Ca1 Cu2 S3 Se1 Si1 [Cm] / DFT-r2SCAN / formation energy: -0.95 eV/atom
strontium metatantalate (SrTa2O6) [Pbcn], (010) surface / DFT-r2SCAN / E_vac − E_VBM: 7.29 eV
Ge1 O8 Ti3 [I-42m] / DFT-HSE06 / highest zone-centre vibrational wavenumber from HSE06, excluding the LO shift: 826 1/cm / IR intensity of the strongest mode (HSE06): 4473 km/mol per formula unit / ΣI_IR/V (all modes, HSE06): 162.10 km/mol per Å³ / HSE06 intensity of the strongest IR band as a share of the total IR intensity: 24 % / frequency ω of the mode with the highest IR intensity at the HSE06 level: 554 1/cm
chalcopyrite lithium aluminum telluride, pair: Al Li / PET-MAD, in a cluster expansion on structures that the potential relaxed and DFT didn't / disordering temperature from a cluster expansion fitted to a machine-learning potential: 2030 K / temperature of complete disorder from a cluster expansion fitted to a machine-learned potential: 2150 K / antisite fraction at 1000 K from an MLIP-based cluster expansion: 0.0 % / energy of ordering from the cluster expansion of a machine-learned force field: 113 meV/atom
DyVO4 [I41/a] / DFT-r2SCAN / formation energy: -3.29 eV/atom
CuS2Br6 [P-1] / r²SCAN, with a whole hole / σ_abs at the first S K-edge XAS peak (FCH): 0.562 Mb / photon energy of the first S K-edge NEXAFS peak (FCH): 2471.59 eV / S K-edge energy at the first inflection point (full core hole): 2471.1 eV / S K-edge XANES main peak position with a full core hole: 2471.6 eV
Ge2 O7 Sr2 Zn1 [P-421m] / DFT-r2SCAN / highest Γ-point phonon frequency without LO–TO splitting: 853 1/cm / intensity of the strongest IR band in the 770–1250 cm⁻¹ region relative to the total IR intensity at all frequencies: 8 % / IIR of the most intense line in the range 770–1250 cm⁻¹: 493 km/mol per formula unit / volume-normalised total infrared band strength in the range 770–1250 cm⁻¹: 4.11 km/mol per Å³ / frequency of the strongest IR mode between 770 and 1250 cm⁻¹: 785 1/cm
Ho5Pt2Te2 [Cmcm], temperature: 300 / DFT-r2SCAN (remark: without scattering by electrons; metallic, and in good metals electrons carry most of the heat; the lattice part leaves out scattering by electrons, so may be too high) / κL along the highest-κ direction at 300 K (r2SCAN, BTE): 0.63 W/(m·K) / κL (avg., isotopically pure, 300 K, r2SCAN-BTE): 0.50 W/(m·K) / lattice thermal conductivity along the a axis at 300 K from the Boltzmann transport equation with r2SCAN: 0.63 W/(m·K) / κph(300 K) parallel to b from the Peierls–Boltzmann equation at the r²SCAN level: 0.45 W/(m·K) / lattice thermal conductivity along [001] at 300 K obtained by solving the BTE with r2SCAN force constants: 0.41 W/(m·K)
Bi4 Rb1 Se7 [C2/m] / r²SCAN's bands fitted to HSE06's (with spin-orbit coupling) / band gap used in the calculation (HSE06 with spin-orbit coupling): 0.91 eV
LaHS [P63/mmc] / G0W0 with spin-orbit coupling / calculated bandgap: 3.74 eV
TbFeB [P4/nmm] / r²SCAN, from the optical spectrum / free-carrier plasma energy: 3.11 eV
Bi1 Ga1 Se3 [P21/m] / DFT-r2SCAN / formation energy: -0.53 eV/atom